1. reaction intermediate for aqueous-phase cleavage of Ga-O in GaCl2(H2O)-OGa(OH)2(H2O) by HF together with H3O⁺, as a cluster model of Ga2O3, 3 further explicit waters, etchant at 1 mol/L, its parts already together, a path on which the metal first binds the new group; at this point: with the bond whole and a new group other than water on the metal: B3LYP-D4/C-PCM Ga-O bond distance (bond to the leaving group) 1.863 Å, Ga-F bond length (entering group) 1.849 Å, ∠(new bond, bond to LG) 101 degrees